DFT results

La$_2$ScPt$_3$Ga$_4$ (#115) by r2SCAN meta-GGA => plasma energy ħω_p 3.97 eV, rms Fermi velocity ⟨v_F²⟩^(1/2) 4.60 ×10⁵ m/s, ρ$_{0λ}$ product 15.5 ×10⁻¹⁶ Ω m², smallest intraband plasma frequency 2.01 eV, maximum Drude plasma frequency 4.65 eV, resistivity × MFP along the best axis 11.5 ×10⁻¹⁶ Ω m²
KFeTiS3 (Cmcm) by r2SCAN meta-GGA => shortest Fe–S bond length 2.25 angstrom, shortest Ti–S bond length 2.50 angstrom, shortest K–S bond length 3.15 angstrom
(C4H4N2)(C6H2O4Cl2) (P-1) by HSE06 hybrid DFT => calculated minimum direct band gap 2.42 eV, calculated band gap with SOC 2.32 eV
Co$_3$V(PO$_4$)$_4$ (#6) by r2SCAN+U => calculated minimum direct band gap 0.68 eV
Y$_2$Rh$_3$PtGe$_4$ (#115) by r2SCAN meta-GGA => DOS at the Fermi level 0.37 per eV per atom
Ag$_2$TeS (#1) by r2SCAN+rVV10 => ΔE$_{hull}$ 68 meV/atom, cohesive energy 3.00 eV/atom, mass per unit volume 6.60 g/cm^3, ΔH$_f$ (incl. SOC) -0.012 eV/atom
WMoFeB2 (Imm2) by r2SCAN meta-GGA (remark: metallic, and in good metals electrons carry most of the heat) => K/μ 1.56, longitudinal acoustic velocity 6.97 km/s, transverse sound velocity 4.10 km/s, average sound velocity 4.55 km/s, Θ$_D$ 621 K, κ$_L$,min 1.8 W/(m K)
RbY(SeO$_4$)$_2$ (#164) by r2SCAN meta-GGA => shortest Se–O bond length 1.61 angstrom, shortest Y–O bond length 2.23 angstrom, shortest Rb–O bond length 3.14 angstrom
Sn (Pm-3m) by r2SCAN meta-GGA => smallest tin–tin separation d$_{min}$ 3.06 angstrom
Li$_2$BiInSe$_4$ (#10) by HSE06 hybrid DFT => calculated minimum direct band gap 1.84 eV, calculated band gap with SOC 1.08 eV, calculated E$_g$^dir (with SOC) 1.74 eV
Ag3UCl2F6 (C2/m, no. 12) by r2SCAN+U => magnetisation μ$_{0M}$ 0.049 T
La$_2$GeSe (#15) by r2SCAN+rVV10 => avg. Bader vol. (La) 23.7 Å^3, avg. Bader vol. (Ge) 36.7 Å^3, avg. Bader vol. (Se) 34.2 Å^3